When the brownmillerite-type Ca₂MnAlO₅(100) surface (O termination above Mn and, on the other side, Ca termination above O) is calculated with r2SCAN, the mean surface energy is 1.73 J/m² and the mean tensile surface stress averaged over directions is 1.5 N/m.

When the Al₇C₃N₃(10-11) surface (#186) (C termination above Al and AlC and, on the other side, Al termination above N) is calculated with r2SCAN, the mean surface energy is 1.87 J/m² and the mean tensile surface stress averaged over directions is -0.1 N/m.

We ran r2SCAN on the ScB₄(110) surface (#127) (B termination above 2 B and, on the other side, Sc₂B₂ termination above B) and found that its mean surface energy is 2.59 J/m² and its mean tensile surface stress averaged over directions is 0.2 N/m.

We ran r2SCAN on the LaPt₂B(11-21) surface (#180) (B termination above Pt and, on the other side, B termination above B and Pt) and found that its mean surface energy is 1.33 J/m² and its mean tensile surface stress averaged over directions is 1.7 N/m.

When the NdCoGe₃(101) surface (#107) (Nd termination above Ge and, on the other side, Ge termination above Ge and Co) is calculated with r2SCAN, the mean surface energy is 1.19 J/m² and the mean tensile surface stress averaged over directions is 1.7 N/m.

When the Cu₂CoSn₃S₈(01-12) surface (#166) (a half layer of Cu termination above S and, on the other side, a half layer of Cu termination above CoSnS₄) is calculated with r2SCAN, the mean surface energy is 0.50 J/m² and the mean tensile surface stress averaged over directions is 1.2 N/m.

We ran r2SCAN on the (111) surface of TbZn (Pm-3m) (ending in Tb over Zn and, on the other side, ending in Zn over Tb) and found that its mean surface energy is 1.28 J/m² and its mean tensile surface stress averaged over directions is 0.9 N/m.

When the HoPdIn(11-21) surface (#189) (PdIn termination above Ho and, on the other side, 2 Pd termination above 2 Ho) is calculated with r2SCAN, the mean surface energy is 1.16 J/m² and the mean tensile surface stress averaged over directions is 1.1 N/m.

We ran r2SCAN on the Y₂Hf₂N₃(100) surface (#12) (Hf termination above 2 N and, on the other side, Y termination above N) and found that its mean surface energy is 2.36 J/m² and its mean tensile surface stress averaged over directions is -0.2 N/m.

When the Hf₂GaSb₃(101) surface (#115) (a half layer of Sb termination above Sb and Ga and, on the other side, a half layer of Sb termination above Sb and 2 Hf) is calculated with r2SCAN, the mean surface energy is 1.13 J/m² and the mean tensile surface stress averaged over directions is 1.2 N/m.

We ran r2SCAN on the HfMnGe(11-21) surface (#189) (2 Ge termination above 2 Hf and, on the other side, MnGe termination above Hf) and found that its mean surface energy is 1.79 J/m² and its mean tensile surface stress averaged over directions is 1.5 N/m.

When the MgTi₃Zn₄(011) surface (#47) (a half layer of MgZn termination above TiZn) is calculated with r2SCAN, the mean surface energy is 1.73 J/m² and the mean tensile surface stress averaged over directions is 2.1 N/m.

We ran r²SCAN+rVV10 on the Ba₁₂Ga₃O₄(100) surface (#204) (Ba₄Ga₂ (out of Ba₄Ga₃) termination above 2 Ba and, on the other side, Ga (out of Ba₄Ga₃) termination above 2 Ba) and found that its mean surface energy is 0.59 J/m² and its mean tensile surface stress averaged over directions is 0.5 N/m.

When the Cu₂InSeS₂(010) surface (#9) (CuS termination above CuS and, on the other side, InSe termination above CuS) is calculated with r2SCAN, the mean surface energy is 0.50 J/m² and the mean tensile surface stress averaged over directions is -0.1 N/m.

We ran r2SCAN on the ZnGaON(011) surface (#26) (a half layer of O termination above Ga and, on the other side, a half layer of O termination above Zn and O) and found that its mean surface energy is 1.98 J/m² and its mean tensile surface stress averaged over directions is -1.1 N/m.

We ran r2SCAN on the BeZnSi₂P₄(110) surface (#82) (BeSiP₂ termination above ZnSiP₂ and, on the other side, ZnSiP₂ termination above BeSiP₂) and found that its mean surface energy is 1.07 J/m², its empty surface states below conduction bottom is 0.70 eV and its mean tensile surface stress averaged over directions is 0.8 N/m.

When the (11-1) surface of Be2Sn2AsP3 (C2) (ending in P over Be and, on the other side, ending in P over BeSn) is calculated with r2SCAN, the mean surface energy is 0.96 J/m², the empty surface states below conduction bottom is 0.49 eV and the mean tensile surface stress averaged over directions is 0.5 N/m.

We ran r2SCAN on the YNiAl₄Ge₂(10-11) surface (#166) (Y termination above Al and, on the other side, Al termination above Ge) and found that its mean surface energy is 1.45 J/m² and its mean tensile surface stress averaged over directions is 1.0 N/m.

When the (110) facet of SrLaO₂(O₂) (#8) (Sr termination above O and, on the other side, O termination above O and La) is calculated with r2SCAN, the mean surface energy is 0.86 J/m² and the mean tensile surface stress averaged over directions is 0.0 N/m.

When the (100) surface of Y2Cu3Ga4Al (P-4m2) (ending in YCu2Ga2 over YCuGa2Al and, on the other side, ending in YCuGa2Al over YCu2Ga2) is calculated with r2SCAN, the mean surface energy is 1.48 J/m² and the mean tensile surface stress averaged over directions is 1.6 N/m.

When the HfZr₂N(001) surface (#36) (a half layer of N termination above HfZr and, on the other side, a half layer of N termination above Zr) is calculated with r2SCAN, the mean surface energy is 2.20 J/m² and the mean tensile surface stress averaged over directions is 1.0 N/m.

When the (101) surface of Cu2GaBSe4 (I-4) (ending in Se over Ga and, on the other side, ending in Cu over Se and Cu) is calculated with r2SCAN, the mean surface energy is 0.50 J/m² and the mean tensile surface stress averaged over directions is -0.3 N/m.

When the SrPdIn₄(010) surface (#63) (In termination above Sr and, on the other side, 2 In termination above In) is calculated with r2SCAN, the mean surface energy is 0.76 J/m² and the mean tensile surface stress averaged over directions is 0.2 N/m.

We ran r2SCAN on the (110) surface of La3Y4S8 (C2/m) (ending in 4 S over LaY3 and, on the other side, ending in La2Y over 4 S) and found that its mean surface energy is 1.14 J/m² and its mean tensile surface stress averaged over directions is -0.3 N/m.

We ran r2SCAN on the (100) surface of CaCr2Al10 (P4/nmm) (ending in Ca2Cr2Al2 over 4 Al and, on the other side, ending in 4 Al over 4 Al and CrAl) and found that its mean surface energy is 1.24 J/m² and its mean tensile surface stress averaged over directions is 0.5 N/m.

We ran r2SCAN on the Li₃Ta₁₂O₃₁(100) surface (#6) (O termination above Ta₂O₂ and, on the other side, O termination above 2 Ta) and found that its mean surface energy is 0.91 J/m² and its mean tensile surface stress averaged over directions is 3.0 N/m.

We ran r2SCAN on the (100) surface of Ca2Ir3PdGa4 (P-4m2) (ending in CaIrPdGa2 over CaIr2Ga2 and, on the other side, ending in CaIr2Ga2 over CaIrPdGa2) and found that its mean surface energy is 1.34 J/m² and its mean tensile surface stress averaged over directions is 1.1 N/m.

We ran r2SCAN on the (10-11) surface of Sr9In3O2 (P-3m1) (ending in Sr over SrIn3 and, on the other side, ending in Sr6O2 over Sr) and found that its mean surface energy is 0.54 J/m² and its mean tensile surface stress averaged over directions is 0.5 N/m.

We ran r2SCAN on the Y₆MgIn₅(001) surface (#65) (3 Y termination above 3 In and, on the other side, MgIn₂ termination above 3 Y) and found that its mean surface energy is 1.20 J/m² and its mean tensile surface stress averaged over directions is 1.1 N/m.

We ran r2SCAN on the Gd₂Au₅Al₁₀Si₂(001) surface (#139) (Gd termination above Si and, on the other side, Au termination above 2 Al and Au) and found that its mean surface energy is 1.48 J/m² and its mean tensile surface stress averaged over directions is 0.2 N/m.

We ran r2SCAN on the thiospinel CuFeCr₄S₈(311) surface (S (out of 3 S) termination above Cr, 3 S, S and Cu and, on the other side, 2 S (out of 3 S) termination above S and Fe) and found that its mean surface energy is 0.92 J/m² and its mean tensile surface stress averaged over directions is 0.4 N/m.

We ran r2SCAN on the Heusler Co₂MnSi(111) surface (#225) (Mn termination above Co and, on the other side, Co termination above Si) and found that its mean surface energy is 2.81 J/m² and its mean tensile surface stress averaged over directions is 3.1 N/m.